Calculated properties

crystal, space group, system, method, remark, result, lab value
PbSnSe2, R3m, "ultrathin sheet, 3-layer slab", LAK, doubtful, vacuum work function 5.5 eV, -
ThSi2-type YSi2, -, -, OFR2, -, density of states within about 0.4 eV of the Fermi energy 0.433 states/eV per atom, -
PuCl3, P6_3/m, -, r2SCAN, doubtful: it includes the strain energy of another functional's geometry, ΔH_f -2.4 eV atom⁻¹, formation enthalpy -229.8 kcal/mol (298 K)
Mg7InCu2Ga2, P1, mid pair, PBEsol, doubtful, pair interaction energy (negative = attractive) -0.012 eV, -